First-principles data

* interstitial H near the interface of amorphous Al2O3 on bixbyite In2O3(001), 0.6 Å into the amorphous Al2O3 from interface 2, bonded to 1 O at charge +1, bonded to 2 Al at charge -1: hybrid DFT (HSE06) (remark: one site in one model; shallow levels aren't counted) stable charge across the gap of bixbyite In2O3 1 e